Simulation summary

At the r²SCAN level, a (110)-oriented tetragonal Ru2CoNi2Al5 surface (space group P4/mmm) (6.2 Å film) shows a nearest-neighbor distance averaged over all atoms of 2.475 angstrom, an extent of the slab's atomic coordinates along the surface normal of 4.208 angstrom and a separation of the closest pair of atoms of 2.378 angstrom. At the r²SCAN level, a (101)-oriented tetragonal Ti5Sb3 surface (space group I4/mcm) (7.2 Å film) shows a nearest-neighbor distance averaged over all atoms of 2.745 angstrom, an extent of the slab's atomic coordinates along the surface normal of 5.717 angstrom and a separation of the closest pair of atoms of 2.700 angstrom. According to r²SCAN, a (100)-oriented double perovskite strontium cobalt tungstate surface (space group I4/m) (8.3 Å film) (remark: not the ground state) has a nearest-neighbor distance averaged over all atoms of 1.977 angstrom, an extent of the slab's atomic coordinates along the surface normal of 7.938 angstrom and a separation of the closest pair of atoms of 1.780 angstrom. According to HSE, the (10-10) surface of Na3Ba3PBi2 (space group P-62m) (7.2 Å film) has a nearest-neighbor distance averaged over all atoms of 3.256 angstrom, an extent of the slab's atomic coordinates along the surface normal of 5.649 angstrom and a separation of the closest pair of atoms of 3.138 angstrom.